DFT results

Calculations on the reaction Al(C2H5)3* → Al(C2H5)2* + C2H5* on Al-terminated θ-CuAl2(001) precovered with 8.2 Cl per nm² (1.46 nm² cell) with optB88-vdW//rev-vdW-DF2 (remark: the same calculation in rev-vdW-DF2 missed its lab check on clean surfaces' barriers; the surface itself rearranges; it binds differently on the clean surface) yield a ΔEa,app (covered − clean), with gas-phase reference states of 0.62 eV.
With RPBE//rev-vdW-DF2, we obtain for the reaction MoCp(CO)2(NO)* → MoCp(CO)2* + NO* on Mo(110) precovered with 1.7 (Cp) per nm² (1.75 nm² cell) (remark: the barrier may be too high, as the path starts above the reactants' lowest state; the clean surface's value is doubtful) a ΔEa,app (covered − clean), with gas-phase reference states of 0.39 eV.
Calculations on the reaction Ru(acac)3* → Ru(CH3C(O)CHC(CH2)O)(acac)2* + H* on Ru(0001) precovered with 0.6 acac per nm² (1.59 nm² cell, acac: acetylacetonate) with RPBE//rev-vdW-DF2 yield a ΔEa,app (covered − clean), with gas-phase reference states of 0.25 eV.
With RPBE//rev-vdW-DF2, we obtain for the splitting of adsorbed H2O into adsorbed OH and one hydrogen adatom on Si-terminated CoSi2(111) with silicon predeposited at an areal density of 16.1 atoms/nm² (in-plane cell area 1.12 nm²) (remark: it binds differently on the clean surface) a ΔEa,app (covered − clean), with gas-phase reference states of 0.09 eV.
Calculations on the decomposition of surface-bound HCOOH to surface-bound COOH and H on Rh(111) with 6.0 coadsorbed Cl atoms per nm² (in-plane cell area 1.01 nm²) with optB88-vdW//rev-vdW-DF2 (remark: the same calculation in rev-vdW-DF2 missed its lab check on clean surfaces' barriers; the clean surface's value is doubtful) yield a ΔEa,app (covered − clean), with gas-phase reference states of 0.10 eV.
Calculations on the reaction Mo(N(CH3)2)4* → Mo(N(CH3)2)3* + N(CH3)2* on Si-terminated tetragonal MoSi2(112) precovered with 15.7 Si per nm² (in-plane cell area 1.65 nm²) with optB88-vdW//rev-vdW-DF2 (remark: the same calculation in rev-vdW-DF2 missed its lab check on clean surfaces' barriers; the barrier may be too high, as the path starts above the reactants' lowest state; the search may have missed a lower arrangement of the layer; the layer is metastable; the clean surface's value is doubtful; the clean surface's cell may differ in width; it binds differently on the clean surface) yield a ΔEa,app (covered − clean), with gas-phase reference states of -0.91 eV.
With r2SCAN+rVV10//rev-vdW-DF2, we obtain for the reaction Ir(EtCp)(cod)* → Ir(cyclo[CCH2CH2CHCHCH2CH2CH])(EtCp)* + H* on Ir(111) precovered with 1.2 (EtCp) per nm² (1.61 nm² cell, cod: 1,5-cyclooctadiene) (remark: the same calculation in rev-vdW-DF2 missed its lab check on clean surfaces' barriers; it binds differently on the clean surface) a ΔEa,app (covered − clean), with gas-phase reference states of 0.24 eV.